First-principles data

crystal; space group; case; method; remark; CBM depth below vacuum [eV]
tetragonal cesium perrhenate (001) surface; I4₁/amd; 14.7 Å thick film; BLYP; -; 3.00
AlPSiS; -; neutral Si vacancy in a sheet, 48-atom cell; WC; doubtful; 5.34
Cs₂NbSeCl₅ (100) surface; I4mm; 7.3 Å thick film; HSE06; -; 3.99
potassium hexafluorogermanate (110) surface; Fm-3m; 11.6 Å thick film; WC; -; 2.04
CsSnFBr₂ (010) surface; P2₁/m; 8.7 Å thick film; r2SCAN; doubtful: the cells may differ in a second way, such as a distortion that only some of them made, so their differences needn't come from the stated change; 2.32
hexagonal delafossite YCuO₂ (11-20) surface; -; 5.3 Å thick film; r2SCAN; -; 1.71
Ba₂AuP (11-20) surface; R3m; 4.6 Å thick film; LDA; -; 2.13
Cd₄ZnS₄Se (010) surface; Imm2; 8.1 Å thick film; PBEsol; -; 4.27
beryllium hydride (110) surface; I-42d; 5.6 Å thick film; HSE06; -; 3.01
antifluorite dimagnesium carbide (111) surface; -; 15.7 Å thick film; SCAN; -; 2.02
strontium hexafluorogermanate (110) surface; Fm-3m; 5.9 Å thick film; r2SCAN; -; 2.45
SrTeO4; Pbcn; (001) surface, 7.6 Å film; HISS; -; 3.44
CsYMnBr₆ (11-20) surface; P312; 3.5 Å thick film; r2SCAN+rVV10; -; 2.88
double perovskite Ca₂AlNbO₆ (010) surface; -; 10.8 Å thick film; r2SCAN+D3(BJ); -; 2.98
Mg₂PbF₆ (10-11) surface; P-31m; 10.3 Å thick film; PBEsol; -; 2.63
Cd₄Se₃Te (11-20) surface; R3m; 10.9 Å thick film; PBEsol; -; 4.35
Rb₄GaI₅ (100) surface; I4; 5.6 Å thick film; PBEsol; -; 2.28
Zn₂SnSiN₄ (010) surface; Pmn2₁; 11.2 Å thick film; r2SCAN+D3(BJ)-ATM; -; 3.83
niobium nitride (110) surface; I4₁md; 6.1 Å thick film; HSE06; -; 2.39
Zr₂TiO₆ (100) surface; P4₂/mnm; 4.8 Å thick film; HISS+SOC; -; 3.25
ullmannite-type IrSbSe; P213; (001) surface, 9.3 Å film; HSE12; -; 4.44
Sr₄Sb₂O (100) surface; I4mm; 9.9 Å thick film; PBEsol; -; 2.37
CsAg3Se2; C2/m; (100) surface, 22.8 Å film; r2SCAN; -; 3.54
HfSn2PtSe8; Cm; sheet, 2 layers; LDA; -; 5.23